ωB97M-V/C-PCM//B3LYP-D4 predicts that the reaction H2O + SiHCl(SiH3)2 → HCl + SiH(OH)(SiH3)2 in aqueous solution (undissociated species, c = 1 mol/L, pure H2O as implicit solvent only) (remark: checked against only a few measurements) has a ΔG of reaction (25 °C) of 10.4 kJ mol⁻¹. ωB97M-V/C-PCM//B3LYP-D4 predicts that the reaction HOCl + SiH2(SiH3)2 → HCl + SiH2(SiH3)(OSiH3) in aqueous solution (undissociated species, c = 1 mol/L, pure H2O as implicit solvent only) (remark: checked against only a few measurements) has a ΔG of reaction (25 °C) of -410.0 kJ mol⁻¹. r2SCAN-D4/SMD//B3LYP-D4 predicts that the aqueous reaction CH3C(O)OOH + GeF(GeH3)3 → CH3COOH + GeF(GeH3)2(OGeH3) (undissociated molecules at 1 mol/L in pure water, no explicit solvent) (remark: checked against only a few measurements) has a ΔG of reaction (25 °C) of -354.0 kJ mol⁻¹. ωB97M-V/C-PCM//B3LYP-D4 gives the reaction CH3C(O)OOH + GeHF2(GeH3) → CH3COOH + GeF2(OH)(GeH3) in aqueous solution (undissociated species, c = 1 mol/L, pure H2O as implicit solvent only) (remark: checked against only a few measurements) a ΔG of reaction (25 °C) of -381.7 kJ mol⁻¹. r2SCAN-D4/SMD//B3LYP-D4 gives the reaction HCl + GeH2(GeH3)2 → GeH2Cl(GeH3) + GeH4 in aqueous solution (undissociated species, c = 1 mol/L, pure H2O as implicit solvent only) (remark: checked against only a few measurements) a ΔG of reaction (25 °C) of -41.3 kJ mol⁻¹. DLPNO-CCSD(T)/CBS//B3LYP-D4 plus ωB97M-V/SMD solvation predicts that the aqueous reaction HF + Sn(OH)3(OSn(OH)3) → SnF(OH)3 + Sn(OH)4 (undissociated molecules at 1 mol/L in pure water, no explicit solvent) (remark: checked against only a few measurements; the continuum hydrates HF too weakly) has a ΔG of reaction (25 °C) of -28.8 kJ mol⁻¹. r2SCAN-D4/SMD//B3LYP-D4 gives the reaction SiF2(SiH3)2 + S(O)2(OH)(OOH) → SiF2(SiH3)(OSiH3) + H2SO4 in aqueous solution (undissociated species, c = 1 mol/L, pure H2O as implicit solvent only) (remark: checked against only a few measurements) a ΔG of reaction (25 °C) of -553.6 kJ mol⁻¹. PBE0-D3(BJ)/SMD//B3LYP-D4 gives the aqueous reaction CH3C(O)OOH + SiF(GeH3)3 → CH3COOH + SiF(GeH3)2(OGeH3) (undissociated molecules at 1 mol/L in pure water, no explicit solvent) (remark: checked against only a few measurements) a ΔG of reaction (25 °C) of -427.3 kJ mol⁻¹.